Simulation summary

crystal, space group, functional, remark, result
Mg2Pt2Y, I4/mmm, DFT (r2SCAN), -, density 8.841 g/cm³; mean distance to the nearest neighbour 2.758 Å; lattice constant a 3.990 Å; lattice constant c 12.45 Å; mean distance from the Pt site to its first shell of neighbours 2.661 Å
MnO6SeSr2, I4/m, DFT (r2SCAN), not the ground state, density 5.702 g/cm³; mean distance to the nearest neighbour 2.075 Å; lattice constant a 5.498 Å; lattice constant c 7.808 Å; mean distance from the Se site to its 6 nearest neighbours 1.978 Å